Within r²SCAN, a defect pair of a N-for-P substitution and a P vacancy in indium monophosphide (InP) (charge +3, Cs symmetry) is found to have a length of the shortest N–In bond at the defect center in a supercell of 64 lattice sites with single-k-point sampling of 2.158 Å and a net μ<sub>spin</sub> of 0 Bohr magnetons.